DFT results

Within DFT-r2SCAN, the magnesium platinum antimonide MgPt₅Sb (P4/mmm, #123) is found to have a bulk elastic modulus of 189 GPa.